First-principles data

- cobalt (Fm-3m), single B-step kink (close-packed step, triangular microfacet) on (111), using the kinked (13 15 7) surface without reconstruction, kink separation 8.6 Å, terraces of width 7.1 Å: DFT (PBEsol) lowering of the kink energy by relaxation 30 meV, number of missing neighbours per kink (within 2.94 Å, beyond the straight step's) 1
- molybdenum (Im-3m), kink in the [-111]-oriented step on the (211) surface, using the kinked (15 5 8) surface without reconstruction, kink separation 8.1 Å, terraces of width 10.6 Å: DFT (PBEsol) lowering of the kink energy by relaxation 130 meV, number of missing neighbours per kink (within 3.25 Å, beyond the straight step's) 0.67